DFT results

[transition-state theory on rev-vdW-DF2//r2SCAN+rVV10 (no better than guessing on published processes)] bare Ru(0001) versus amorphous HfO2 with 6.7 OH per nm², initial uptake of HfI4 after the inhibitor butylphosphonic acid (100 Pa; a layer with a one-molecule gap in each cell wherever it stays), precursor at 10 Pa (remark: this method missed its lab check on sticking probabilities; first steps on ideal surfaces, not a film's selectivity; one patch of a glass that a learned potential made; this approach missed its lab check on selectivity; uptake on HfO2 may be too high; uptake on Ru(0001) is rough): log10 of the ratio of the uptake rate on Ru(0001) to that on HfO₂ at 150 °C = -17.6, log10 of the ratio of the uptake rate on Ru(0001) to that on HfO₂ at 250 °C = -14.3